Within vdW-DF-cx, Li3AsSSe3 (Cm, monoclinic) (remark: doubtful) is found to have a CBM effective mass of 0.93 m_0.